Computed values

At the r2SCAN+SOC level, Au replacing Hg (Au(Hg)) in tetragonal silver tetraiodomercurate (Ag2HgI4) (#111) (1/4 substitution) (remark: doubtful: it includes the strain energy of another functional's geometry) shows an energy of substitution of 1.38 eV.
According to GGA-PBEsol, N replacing O (N(O)) (next to 1 Ge and 2 Zr) in orthorhombic TiZr2GeO8 (#65) (1/32 substitution) has an energy of substitution of 5.01 eV.
At the MACE-MPA-0 (machine-learned potential) level, B replacing O (B(O)) in anti-CdI2-type dititanium oxide (1/9 substitution) shows an energy of substitution of 4.52 eV.
According to r²SCAN, Bi substituting for Al in Al (I4/mmm) (1 in 36) has an energy of substitution of 2.03 eV.
According to PET-OMat-S (machine-learned potential), Nb replacing Zr (Nb(Zr)) in tetragonal Pd9Zr2Ge (#123) (1/4 substitution) has an energy of substitution of 1.87 eV.
At the SevenNet-0 (machine-learned potential) level, Bi replacing Te (Bi(Te)) (next to 2 Pb and 4 Sn) in triclinic SnPbSTe (#1) (1/8 substitution) shows an energy of substitution of 0.89 eV.
According to MACE-MPA-0 (machine-learned potential), Cd replacing Si (Cd(Si)) in zircon (ZrSiO4) (1/6 substitution) has an energy of substitution of 10.44 eV.
At the vdW-DF2 level, Ir replacing vanadium (Ir(V)) (4-fold site) in beta-vanadium pentoxide (#11) (1/8 substitution) (remark: doubtful: it includes the strain energy of another functional's geometry) shows an energy of substitution of 6.92 eV.
According to AM05, Zn replacing Cd (Zn(Cd)) in monoclinic MnCd2SbO6 (#12) (1/8 substitution) (remark: not the ground state; doubtful: it includes the strain energy of another functional's geometry) has an energy of substitution of -0.28 eV.
According to SOGGA, Na substituting for Rb in RbH3O2 (Cmc21) (1 in 6) (remark: doubtful: it includes the strain energy of another functional's geometry) has an energy of substitution of 0.40 eV.
According to GGA-PBEsol, Pb replacing In (Pb(In)) in trigonal Al5InN5As (#156) (1/4 substitution) has an energy of substitution of 1.10 eV.
At the r²SCAN level, Rh replacing Nb (Rh(Nb)) in monoclinic potassium niobate (KNbO3) (#6) (1/6 substitution) shows an energy of substitution of 8.93 eV.
At the GGA-PBEsol level, Fe replacing Cu (Fe(Cu)) in delafossite CuLaO2 (#166) (1/8 substitution) shows an energy of substitution of 0.76 eV.
According to PET-OMAD-S (machine-learned potential), Al replacing Hg (Al(Hg)) in rhombohedral ZnHgCd2Te4 (#160) (1/4 substitution) has an energy of substitution of -0.41 eV.
According to AM05, P replacing As (P(As)) in tetragonal MgBaAsF (#129) (1/8 substitution) (remark: doubtful: it includes the strain energy of another functional's geometry) has an energy of substitution of 0.05 eV.
According to GGA-PBEsol, In substituting for Nb in ilmenite-type LiNbO3 (R-3) (1 in 8) has an energy of substitution of 9.16 eV.
According to r²SCAN, Pt replacing Rh (Pt(Rh)) in cubic CuRhV6 (#200) (1/4 substitution) has an energy of substitution of -0.52 eV.
At the GGA-PBEsol level, Zn substituting for Cu (4-fold site) in Sr3Cu9Al2 (C2/m) (1 in 18) shows an energy of substitution of -0.25 eV.
At the HSE level, Sn replacing Sb (Sn(Sb)) (site 1 of 2) in orthorhombic In6NPSb4 (#25) (1/8 substitution) shows an energy of substitution of 0.92 eV.
At the PET-OMat-S (machine-learned potential) level, Nb substituting for Ti in HfTiSe3Te (P21/m) (1 in 4) (remark: doubtful: it includes the strain energy of another functional's geometry) shows an energy of substitution of 1.01 eV.
At the MS-B86bl level, Ba replacing Sr (Ba(Sr)) in cubic SnAu4Sr (#216) (1/4 substitution) shows an energy of substitution of 0.31 eV.
At the optB88-vdW level, Mn replacing W (Mn(W)) in monoclinic W2BaO6 (#12) (1/8 substitution) (remark: doubtful: it includes the strain energy of another functional's geometry) shows an energy of substitution of 0.66 eV.
According to GGA-PBEsol, Zr replacing Sr (Zr(Sr)) in cubic perovskite strontium metasilicate (1/8 substitution) has an energy of substitution of 4.58 eV.
At the GGA-PBEsol level, Si replacing Sb (Si(Sb)) in monoclinic NiRhMg2Sb2 (#15) (1/8 substitution) shows an energy of substitution of 0.00 eV.